Computed values

## FeV2O4 [Fd-3m]
r2SCAN+U results
B0: 183 GPa

## chalcopyrite ZnGeAs2
r2SCAN+rVV10 results
maximum acousto-optic figure of merit M2 for longitudinal waves: 102.07 10⁻¹⁵ s³/kg
maximum n⁷p²/(ρv) for Brillouin scattering: 3603.2 10⁻⁹ m² s/kg
pressure coefficient of the mean refractive index: -32.93 10⁻³ per GPa
maximum stress-optic coefficient: 20.9 per TPa

## Sr3Sc2O6 [I4/mmm]
r2SCAN results
cell volume per atom: 15.0 A^3/atom

## YTiNbO6 [P21/c]
r2SCAN results
calculated minimum vertical gap between the valence and conduction bands: 3.77 eV